Calculated properties

crystal, case, theory, remark, result
reaction Cu(P(CH3)3)(acac)* → Cu(acac)* + P(CH3)3* on Al-terminated θ-CuAl2(001), acac: acetylacetonate, RPBE//rev-vdW-DF2, "a bond is so stretched that an adsorbate may be little more than its pieces; the barrier may be far too high, as the path may not begin at the reactant's lowest pose", Ea from the adsorbed reactant 0.79 eV
clean Si(001)-2x1, "reaction GeH4(g) → GeH3* + H* (dissociative adsorption; GeH3 goes to the Si atom and H to the As atom) at the two atoms of one dimer (bare Si and bare As), surface cell area 2.36 nm²", HSE06-D3(BJ)//r2SCAN+rVV10, not checked against measurements; its electronic state is in doubt, "ΔE_ads before reaction (negative if bound) -0.09 eV; energy change from the separated reactants to the product, at the best site located -1.47 eV"
"SnO2:S (P42/mnm, 2.08% of the O sublattice, [S] = 1.1×10²¹ cm⁻³)", "periodic array of neutral dopants, at the undoped r2SCAN lattice, site symmetry m, no spin-orbit coupling", r²SCAN, "not checked against measurements; another form is close in energy, and other methods may prefer it; the valence band edge is ill-defined", computed mean energy of the in-gap impurity band above the valence band maximum 0.31 eV; computed energy of the in-gap impurity band bottom with respect to the valence band edge 0.27 eV; computed energy above the VBM of the top of the impurity band in the bandgap 0.34 eV; degree of filling of the impurity band in the forbidden gap 100 %; projection of the in-gap impurity band onto the S atom 45 %; weight of the in-gap impurity band on the neighbors of S 3 %
amorphous InGaZnO4, "O atom (bonded to 2 In, 1 Ga and 1 Zn; 2.95 Å from the defect) at an O vacancy holding one H (charge -1; as H on metal; the missing O was bonded to 3 In and 1 Ga; nearest metals In at 2.1 Å, In at 2.3 Å, Ga at 2.4 Å, In at 2.6 Å and Ga at 3.7 Å)", r²SCAN, "not checked against measurements; a learned potential made the glass; metals trap two of the electrons, and in HSE06 such forms are almost never as stable as charge +1; without the cell's charged background, about 0.2 eV higher per unit of positive charge; with the core hole its sign may differ", "O 1s binding energy shift without final-state effects, relative to the O average in the defect-free film -0.41 eV; initial-state contribution to the O 1s binding energy shift, referenced to the same atom with no defect present 0.08 eV"